Simulation summary

Q: What does TASK give for Zn substituting for Co in Sc2Co3Pt (R-3m) (16.7% Zn)?
A: The density of states N(E) averaged over approximately E$_F$ ± 0.4 eV is 0.676 states/eV per atom, the spin polarisation near the Fermi level is -34.16 %, the total spin moment per cell is 4.958 μB and the largest single-site spin moment (m$_{max}$) is 1.674 μB.